DFT results

r2SCAN shifted to the HSE06 gap predicts that K2SbB3O8 in P21/c, no. 14 has an E_onset (direct absorption, α = 1/μm) of 6.11 eV, a theoretical E_onset − Eg of 0.32 eV, an E_onset (direct absorption, α = 10/μm) of 6.68 eV, a direct absorption coefficient at 589 nm of 0.00 per μm and an ideal solar cell efficiency η (thickness L = 0.5 μm, direct absorption) of 0.0 %.

r2SCAN+rVV10 predicts that C11H17NO3 in P1, no. 1 has an energy above hull (E_hull) of 182 meV/atom, a cohesion energy of 4.55 eV atom⁻¹ and a D_calc of 1.32 g/cm3.

DFT (r2SCAN) predicts that Sr2InVO6 in Fm-3m, no. 225 has a B/G of 2.02, a P-wave velocity VP of 6.95 km s⁻¹, a vt of 3.80 km s⁻¹, a mean acoustic wave velocity of 4.24 km s⁻¹, a Debye temperature θD of 542 K and a κ_min of 1.5 W/(m·K).

DFT (r2SCAN) predicts that La6Ir3As in P21/m, no. 11 has an electron occupation of the 4s subshell per arsenic atom of 1.6, a mean energy of the filled arsenic 4s states measured from the Fermi level of -10.42 eV, an electron occupation of the 4p subshell per arsenic atom of 3.8 and a mean energy of the filled arsenic 4p states measured from the Fermi level of -2.43 eV.

DFT (r2SCAN) predicts that YCr2Si2C in P4/mmm, no. 123 has a 450 nm reflectance of 46 %, a 550 nm reflectance of 48 %, a 633 nm reflectance of 44 % and a 650 nm reflectance of 46 %.

DFT (r2SCAN) gives Ra2ScNpO6 in Fm-3m an E_f of -3.4 eV atom⁻¹.

DFT (r2SCAN) gives Sc4Ag3In2 in C2/m, no. 12 an electron occupation of the 5p subshell per indium atom of 2.9 and a mean energy of the filled indium 5p states measured from the Fermi level of -2.33 eV.

hybrid DFT (HSE06) predicts that Ba3AlN3 in P63/m has a theoretical band gap Eg of 1.1 eV.

r2SCAN+U predicts that Ba2FeTiO6 in Fm-3m, no. 225 has an average Bader charge of Ba of 1.58 e, an average Bader charge of Fe of 1.95 e, an average Bader charge of Ti of 2.32 e and an average Bader charge of O of -1.24 e.

DFT (r2SCAN) predicts that Mg2TiSnO6 in R3, no. 146 has a B/G of 1.82, a P-wave velocity VP of 8.07 km s⁻¹, a vt of 4.54 km s⁻¹, a mean acoustic wave velocity of 5.05 km s⁻¹, a Debye temperature θD of 684 K and a κ_min of 2.0 W/(m·K).

DFT (r2SCAN) predicts that BaMgRh in P4/nmm, no. 129 has a Vzz(Ba) of -1.78 ×10²¹ V/m², an EFG asymmetry parameter η at the Ba site of 0.00, a magnitude of the Ba quadrupole coupling constant of 10.1 MHz, a highest NQR transition frequency for Ba of 5.07 MHz, a Vzz(Mg) of 0.06 ×10²¹ V/m² and an EFG asymmetry parameter η at the Mg site of 0.00.

DFT (r2SCAN) gives Rh4InAs3 in Imm2 an average Bader charge of Rh of -0.22 e, an average Bader charge of In of 0.74 e and an average Bader charge of As of 0.05 e.

r2SCAN+rVV10 predicts that PbHgO in P4/nmm, no. 129 has an E_f of -0.8 eV atom⁻¹.

r2SCAN+U+rVV10 gives RbTl2CuCl5 in I422, no. 97 an average Bader volume per Rb atom of 27.6 Å3, an average Bader volume per Tl atom of 28.3 Å3, an average Bader volume per Cu atom of 13.0 Å3 and an average Bader volume per Cl atom of 30.1 Å3.

r2SCAN shifted to the HSE06 gap predicts that ZrSn2O6 in P-31m, no. 162 has a refractive index for 589 nm light polarised normal to the c axis of 2.04 and a nc(589 nm) of 1.99.

DFT (r2SCAN) gives Ti10CSb6 in P-31m, no. 162 an ωp of 2.09 eV, a root mean square (RMS) electron velocity on the Fermi surface of 2.32 ×10⁵ m/s, a ρλ of 28.3 ×10⁻¹⁶ Ω m², a lowest free-carrier plasma energy of 1.83 eV, a maximum plasma energy ħω_p of 2.55 eV and a product of bulk resistivity and mean free path (ρ0λ) along the optimal axis of 19.5 ×10⁻¹⁶ Ω m².